We ran PBE0-D3(BJ)//ωB97X-D3(BJ) on gaseous Hf(NH2)2(NMe2)2 (name: diamidobis(dimethylamido)hafnium) (remark: not checked against measurements) and found that its VIE is 7.47 eV and its adiabatic ionization potential is 6.85 eV.

We ran r²SCAN+rVV10 on BuSH adsorbed on TiN(111), with a full layer of O in the places of the next N (adsorbed without dissociation, 1.08/nm²) (remark: an idealized termination) and found that its d_min(S_ads-Ti_surf) is 2.68 angstrom.

We ran r²SCAN+rVV10 on pyrrole adsorbed on amorphous HfO2 with 6.7 OH per nm² (adsorbed without dissociation, 0.84/nm²) (remark: one small patch, and a learned potential made the glass) and found that its d_min(C_ads-Hf_surf) is 2.97 angstrom and its largest change in C-C bond length on adsorption is 0.010 angstrom.

We ran transition-state theory on ωB97M-V//PBE0-D3(BJ) on the gas-phase reaction GaH2Cl → GaH + HCl (remark: not checked against measurements) and found that its log10(k∞/s⁻¹) at 200 °C is -11.3, its log10(k∞/s⁻¹) at 300 °C is -6.9 and its log10(k∞/s⁻¹) at 400 °C is -3.8.

We ran HISS on a Si vacancy complexed with a Si vacancy in silicon (total magnetic moment 1 μB for q = -1 and 0 μB for q = -2) (remark: the spin is unsure; may be a broken-symmetry spin state) and found that its mass-weighted lattice relaxation ΔQ between the -1 and -2 charge states is 3.50 amu^½ Å and its maximum displacement of any atom between the q = -1 and q = -2 geometries is 0.27 angstrom.

When an isolated pair of neutral Ge and Tl atoms (lowest electronic state found, head-on collision, by centre-of-mass energy) is calculated with scalar-relativistic LDA (remark: not checked against measurements; lacks spin-orbit coupling, which matters here), the distance of closest approach at 1 eV is 1.926 angstrom, the distance of closest approach at 3 eV is 1.825 angstrom, the distance of closest approach at 10 eV is 1.639 angstrom, the distance of closest approach at 30 eV is 1.420 angstrom and the distance of closest approach at 100 eV is 1.161 angstrom.

When InPd₂ (space group Pnma) (DFT-r2SCAN optimised structure, b_0 < a_0 < c_0) is calculated with PBEsol + Boltzmann transport with a constant mean free path (remark: not checked against measurements), the relative resistivity change in a transverse magnetic field (orbital effect, averaged over three axes, B times mean free path of 100 T nm) is 2.6 %, the relative resistivity change in a transverse magnetic field (orbital effect, averaged over three axes, B times mean free path of 1000 T nm) is 52 %, the relative resistivity change from orbital motion in a longitudinal magnetic field, averaged over three axes at Bℓ = 100 T nm is 2.0 % and the relative resistivity change from orbital motion in a longitudinal magnetic field, averaged over three axes at Bℓ = 1000 T nm is 35 %.

When the etch step (*O)2SiF2 + MeOH(g) → (*O)SiF2(OCH3) + *OH (MeOH breaking the Si-O back bond; once the site has reacted with 1 HF) on amorphous SiO₂ slab terminated with OH at an areal density of 4.1 nm⁻² (cleavage of the 1.61 Å bond of the Si initially coordinated by F at 1.57 and 1.58 Å and O at 1.59 and 1.61 Å, cell area 1.45 nm²) is calculated with HSE06-D3(BJ)//r²SCAN+rVV10 (remark: r2SCAN+rVV10 missed its lab check on barriers; a higher saddle may lie on the way; one patch of a glass that a learned potential made; one site of one small amorphous model; the surface is metastable, as it has a lower form), the forward barrier from the adsorbed state is 1.60 eV, the transition state energy E_TS referenced to the free reactants is 0.77 eV and the ΔE‡_rev is 1.10 eV.

When Fe at the Al position in Al₃YN₄ (space group Cm) (ordered alloy, 2a site coordinated by 4 N at an average distance of 1.96 Å, under the growth conditions most favorable for this defect, Δμ_Fe = 0 eV and Δμ_Al = -2.23 eV relative to the elemental phases) is calculated with r²SCAN with HSE06 band edges (remark: the host itself is unstable; the chemical potentials are unsure; not checked against measurements), the midgap formation energy is 0.70 eV.

We ran HSE06//r²SCAN+rVV10 on the removal of one surface atom as PH3(g) on clean InP(110) surface after uptake of 2.7 H atoms/nm² (lateral cell area of 1.47 nm²) (remark: not checked against measurements; an upper bound) and found that its energy of removal at the most favourable site found, using surface ligands where any are needed is 1.16 eV.

When C at the Si position in hafnium disilicide (space group Cmcm) (Si site, Wyckoff 4c, nearest neighbor Si, d_NN = 2.39 Å) is calculated with RPBE (remark: not checked against measurements), the formation energy above that of the most favorable C site, at the Hf-rich extreme where the formation energy of a native defect falls to zero is 0.00 eV, the formation energy above that of the most favorable C site, at the Si-rich extreme where the formation energy of a native defect falls to zero is 0.94 eV and the formation energy above that of the most favorable C site, for chemical potentials at the middle of their allowed range is 0.00 eV.

When (cyclopentadienyl)tris(dimethylamido)hafnium adsorbed on amorphous WO₃ with an OH density of 4.1 nm⁻², as a model of native W oxide (lateral cell area: 1.46 nm²) is calculated with r²SCAN+rVV10 (remark: one patch of a glass that a learned potential made), the supercell dipole moment change due to adsorption, positive when the positive end points to the vacuum is 0.85 e Å, the zero-point energy correction to the adsorption energy is 0.13 eV and the ΔS_ads (harmonic, 250 °C, 1 bar) is -262 J/(mol K).

We ran rev-vdW-DF2 on the reaction IrCp(CO)* → Ir(CO)* + (Cp)* on Al/Ir-terminated IrAl(110) and found that its Ir-C separation at the saddle point for the dissociating bond is 2.77 angstrom, its modulus of the imaginary harmonic frequency of the transition structure on a rigid slab is 3 cm-1, its Bader charge on the adsorbate in the transition state (net) is -1.30 e and its zero-point energy contribution to the forward activation barrier is -0.07 eV.

We ran RPBE on rescaled r²SCAN geometries on an unsupported (111) film with a thickness of 0.67 nm, made of iridium (space group Fm3̄m) (thickness: 3 atomic layers, adsorbate: Cl (ordered, top side only), coverage: 7.8 atoms/nm²) (remark: not checked against measurements; the adsorbed atoms are so close that they probably repel and overlap) and found that its [E(slab + n Cl) − E(slab) − (n/2) E(Cl₂)]/n without ZPE is -0.85 eV.

We ran r²SCAN ΔSCF on r²SCAN+rVV10 geometries on a Si atom (in Cl4Si2; bonded to 2 Cl and Si, and to O of the surface; one of 2 alike) of reacted Si2Cl6 (split into Cl4Si2 (on O and Zr) and 2 × Cl (on Zr)) on clean monoclinic ZrO₂(1̄11) surface (surface concentration Γ = 0.75 nm⁻²) (remark: its lab check passed, but had no case like this; other products may be lower) and found that its Si 2p3/2 core-electron binding energy (CEBE) from the adsorbate-free substrate's vacuum level on a scale anchored to one measured line is 107.80 eV.

We ran a mean-field microkinetic model on RPBE//rev-vdW-DF2 (worse than guessing on published processes) on thermal (plasma-free) ALD of Ru on Ru(0001), Ru(tmm)(CO)₃ + O₂ chemistry (doses: 10 Pa for 2 s then 100 Pa for 10 s, with 5 s purges, tmm: trimethylenemethane) (remark: this model missed its lab check; the model has no sink for the precursor's carbon, so any that stays limits growth; no sign that the precursor is stable) and found that its atomic layer deposition window, upper temperature (scanned 50–400 °C) is 400 °C.

We ran HSE06 on r²SCAN geometries on an O atom (bonded to 2 In and 1 Zn at 1.89 to 2.12 Å) in reduced-density amorphous InGaZnO₄ (ρ = 4.75 g cm⁻³) (pristine structure from quench run 4) (remark: such values missed their lab check; a learned potential made the glass) and found that its ¹⁷O C_Q is 5.64 MHz.

When an O self-interstitial in magnesium oxide (+1 charge state, S = 1/2, approximate C2h symmetry) is calculated with r²SCAN on HSE06 geometries, the summed spin population Σρ(Mg) is 0.00 electrons and the summed spin population Σρ(O) is 1.00 electrons.

We ran r²SCAN-D4//ωB97X-D3(BJ) on the unimolecular gas-phase decomposition of Si(SiH₃)₂ to Si(SiH₃) + SiH₃ (remark: not checked against measurements) and found that its bond cleavage energy at 0 K is 2.54 eV.

We ran CCSD(T)//ωB97X-D3(BJ) on the polar dissociation of an isolated LaHCl₂ molecule to LaHCl⁺ and Cl⁻ by electron impact (remark: not checked against measurements) and found that its minimum energy thermochemically required for the reaction at 0 K is 7.54 eV.

We ran optB88-vdW//r²SCAN+rVV10 on the reaction [C2H5S]* + Hf(NMe2)4 → NMe2* + [C2H5S]Hf(NMe2)3 (Hf(NMe2)4 = tetrakis(dimethylamido)hafnium) at a full inhibitor layer of ethanethiol (bound by EtSH → C2H5S* + ½ H2; 6.1 per nm²) on W (110), bare (lateral cell area: 1.48 nm²) (remark: not checked against measurements; from a constrained structure, not a true saddle) and found that its ΔE_TS (vs. separated reactants) is 4.68 eV and its activation energy E_a referenced to the adsorbed state is 5.39 eV.

When a Zn atom (bonded to 4 O at 1.92 to 2.01 Å) in amorphous oxide with a metal composition of In:Ga:Zn = 1:3:6 (pristine structure from quench run 3) is calculated with LAK on r²SCAN geometries (remark: such values missed their lab check; a learned potential made the glass; the sign means little, as η is near 1), the ⁶⁷Zn quadrupole coupling C_Q (eQV_zz/h) is -13.4 MHz.

When a Si atom (bonded to 2 O at 1.62 to 1.64 Å and 2 Si at 2.33 Å; 0.7 Å into the Si from the interface) in a stack of nitrided SiO₂ film on the Si(001) substrate is calculated with r²SCAN ΔSCF on HSE06 geometries (remark: atoms' shifts narrowly missed their lab check; one small model of the interface; the frozen core made Si's shifts 12% too large in test molecules), the Si 2p core-electron binding energy shift (ΔCEBE), with the average inside the silicon set to zero is 1.77 eV.

We ran HSE06 hybrid DFT on a Si self-interstitial in zinc-blende SiGe (space group F4̄3m) (an ordered alloy, charge +1, spin 1/2, about C1 symmetry, nucleus: Si with 5 Ge at 2.37 to 2.69 Å, 4.88 Å from the atom with the most spin) (remark: this charge is never the stable one; sensitive to the k-mesh) and found that its N↑ − N↓ in the atom's Voronoi cell is 0.042 electrons, its l = 0 projected spin population in the atom's PAW sphere is 0.002 electrons, its l = 1 component of the spin population in the atom's PAW sphere is 0.008 electrons and its d-orbital spin population in the atom's PAW sphere is 0.004 electrons.

We ran CCSD(T)//ωB97X-D3(BJ) on gaseous SiF2Br2 (name: dibromodifluorosilane) and found that its VIE is 11.46 eV and its adiabatic ionization potential is 11.04 eV.

When dicarbonyl(methylcyclopentadienyl)(nitrosyl)molybdenum adsorbed on a full inhibitor layer of acetic acid (bound by AcOH + OH* → C2H3O2* + H2O; 5.4 per nm²), less one molecule per cell, on a-Al₂O₃ slab with 7.2 surface OH per nm² (lateral cell area: 1.11 nm²) is calculated with transition-state theory on rev-vdW-DF2//r²SCAN+rVV10 (remark: not checked against measurements; one patch of a glass that a learned potential made; the reference layer relaxed to a lower form; the slab has a lower form; with estimated vibrations), the E_a(molecular desorption, 250 °C) in the Arrhenius rate law is 0.66 eV, the log10 of the molecular desorption rate constant in s⁻¹ at 150 °C is 10.0, the log10 of the molecular desorption rate constant in s⁻¹ at 250 °C is 11.5 and the log10 of the molecular desorption rate constant in s⁻¹ at 350 °C is 12.5.

We ran harmonic transition-state theory on r²SCAN+rVV10//rev-vdW-DF2 on the reaction Si(CH3)2* → SiCH3* + CH3* on Cu(111) (remark: the same calculation in rev-vdW-DF2 missed its lab check on barriers) and found that its log₁₀ of the forward rate constant k_f (s⁻¹) at 200 °C is 1.9, its log₁₀ of the forward rate constant k_f (s⁻¹) at 300 °C is 3.7, its log₁₀ of the forward rate constant k_f (s⁻¹) at 400 °C is 4.9 and its log10(k_rev/s⁻¹) at 300 °C, per site at unit coverages is 7.9.

When an excess Ru atom in non-crystalline TiO₂ (charge +2 e, most stable site in each amorphous cell, cell-averaged) is calculated with r2SCAN meta-GGA (remark: a learned potential made the glass), the Bader partial charge of ruthenium is 1.32 e and the total magnetic moment is 0 μ_B.

When an In atom (neighbours O at 2.09, 2.10, 2.11, 2.18 and 2.24 Å; nearest metal Ga at 3.19 Å; 4.28 Å from the defect) at an O vacancy (charge +1; the missing O was bonded to 1 In and 3 Ga; nearest metals Ga at 1.9 Å, Ga at 2.2 Å, Ga at 2.3 Å, In at 2.5 Å and Ga at 3.4 Å) in amorphous In-Ga oxide (In:Ga = 1:5) is calculated with LAK on r²SCAN geometries (remark: not checked against measurements; a learned potential made the glass; the isotropic part lacks core polarization; this form is never the stable one in HSE06), the ¹¹⁵In isotropic hyperfine coupling constant is 95.0 MHz, the ¹¹⁵In HFCC (smallest-magnitude principal component) is 93.0 MHz, the ¹¹⁵In HFCC (intermediate-magnitude principal component) is 93.0 MHz and the ¹¹⁵In HFCC (largest-magnitude principal component) is 99.0 MHz.

When the isolated neutral Mn–Ta diatomic system (lowest electronic state found, unrestricted calculation) is calculated with scalar-relativistic MP2 (remark: less sure, as one determinant describes the pair poorly; unlike r2SCAN's), the number of spin-up minus spin-down electrons with the atoms 1.8 Å apart is 2 and the number of spin-up minus spin-down electrons with the atoms 2 Å apart is 2.

When the intrinsic-type stacking fault on the (111) plane of silicon carbide (space group F4̄3m) (2% biaxial tensile strain in the plane, periodic repeat of 50 Å) is calculated with r2SCAN meta-GGA (remark: not checked against measurements; a shift away from the gap comes only from the repetition; not converged with the faults' spacing), the calculated narrowing of the energy gap E_g is -0.003 eV, the VBM shift relative to the perfect crystal is 0.014 eV and the E_CBM − E_CBM(perfect crystal) is 0.017 eV.

When a W atom (bonded to 6 F, and to O of the surface) of intact adsorbed WF6 on Mo(110)-(2×1) with 0.5 ML of O in threefold hollow sites (surface concentration Γ = 0.89 nm⁻²) is calculated with PBEsol ΔSCF on r²SCAN+rVV10 geometries (remark: not checked against measurements; less sure for a transition metal in a compound), the ΔE_B(W 4f7/2) relative to W bound to 6 F in WF₆(g), with the adsorbate-free work function φ added to the Fermi-referenced E_B is -5.25 eV.